| Crystal | Case | Theory | Remark | Dipolar hyperfine constant T(¹⁸³W) (A∥ = A_iso + 2T) [MHz] |
|---|---|---|---|---|
| baddeleyite-type hafnium oxide | calcium incorporated on the hafnium sublattice next to tungsten incorporated on the hafnium sublattice, charge -1, spin 1/2, about C1 symmetry, nucleus: W with 7 O at 1.90 to 2.22 Å, part of the defect and with the most spin | PBEsol on HSE06 geometries | transition-metal guests' couplings missed their lab check; the orbital term is left out, and may be large; the isotropic part lacks core polarization | 34.0 |